Simulation summary

BaSrAg2P2 in P-3m1 by LDA => formation energy -0.81 eV/atom
monoclinic Ge2ZrSnO6 in #6 by r²SCAN => hole mass (harmonic mean over directions) 1.923 m_e
orthorhombic lanthanum iron selenide (LaFeSe3) in #62, spins ferromagnetic by r²SCAN => volume 23.8 Å³/atom
alpha-AgGaO2 in R-3m, +1.6% uniaxial strain along [0001] by PBEsol => electron effective mass 0.31 m_e
trigonal cadmium zinc sulfide (CdZnS2) in #156, -1% biaxial strain in the (0001) plane by PBEsol => strain normal to the (0001) plane 0.737 %
ZrRh2Sn in Fm-3m, on the lattice of ZrCo2Sn by PBEsol => mean distance to the nearest neighbour 2.686 Å, mean distance from the Rh site to its 8 nearest neighbours 2.686 Å
C6H5FN2 in P-1, at 3 GPa by r²SCAN+D3(BJ) (remark: doubtful) => hole mass (harmonic mean over directions) 4.140 m_e
triclinic K2Sb2TeSe3 in #1 by PBEsol => electron effective mass 0.30 m_e
triclinic MgAs4O8 in #2 by MACE-MPA-0 (machine-learned potential) => lowest optical phonon at the zone centre (negative if imaginary) -93.83 cm⁻¹
LiTaO3 in Cmmm by r²SCAN => electron effective mass 0.53 m_e
T′-phase La2CuO4 by HSE06 (remark: doubtful: it includes the strain energy of another functional's geometry) => formation energy -2.66 eV/atom
Ti6Bi2P in P-62m by MACE-MPA-0 (machine-learned potential) => lowest optical phonon at the zone centre (negative if imaginary) 81.89 cm⁻¹
cubic hafnium aluminum carbide (Hf6Al2C) in #225 by r²SCAN => density of states within about 0.2 eV of the Fermi level 1.233 states/eV per atom
tetragonal CuCdGe2As4 in #82, -2.4% biaxial strain in the (001) plane by r²SCAN => lattice constant a 5.625 Å, lattice constant c 11.54 Å, density 5.650 g/cm³, mean distance to the nearest neighbour 2.404 Å, shortest distance from Ge to its first shell of neighbours 2.442 Å, longest distance from Ge to its first shell of neighbours 2.454 Å
AgCu8 in C2/m by r²SCAN => formation energy 0.05 eV/atom
cubic PbSrBiSbO6 in #216 by AM05 => volume 15.3 Å³/atom